We ran harmonic transition-state theory on optB88-vdW//rev-vdW-DF2 on C–O bond scission in CO* to give C* + O* on Ru(0001) at a precoverage of 11.8 O nm⁻² (periodic surface cell of 1.02 square nanometres) (remark: the same calculation in rev-vdW-DF2 missed its lab check on clean surfaces' barriers) and found that its log10 k_f(200 °C) in s⁻¹ is -30.4, its log10 k_f(300 °C) in s⁻¹ is -23.1, its log10 k_f(400 °C) in s⁻¹ is -17.9, its log₁₀(k_−1/s⁻¹), reverse step, per site with θ = 1 for each reacting adsorbate, T = 300 °C is -1.5 and its log₁₀ of the reaction probability per gas-surface collision at 300 °C, without blocking by the layer is -25.3.